First-principles data

Compound, Space group, Functional, Electronic density of states at the Fermi level N(E_F) [per eV per atom]
orthorhombic MoTaW2, No. 44, DFT-r2SCAN, 0.37
orthorhombic Ga2PtTi, No. 63, DFT-r2SCAN, 0.40